DFT results

Compound	Symmetry	Theory	Hole effective mass (harmonic mean over directions) [mₑ]
RbAgTe	P63/mmc	SCAN	0.141